First-principles data

Calculations on the gas-phase protolysis MoF5 + (CH3)2NNH2 → Mo(CH3N(CH3)NH)F4 + HF with ωB97M-V//ωB97X-D3(BJ) yield a Eckart tunneling factor at the highest transition state (100 °C) of 1, a Eckart tunneling factor at the highest transition state (200 °C) of 1, a Eckart tunneling factor at the highest transition state (300 °C) of 1 and a Eckart tunneling factor at the highest transition state (400 °C) of 1.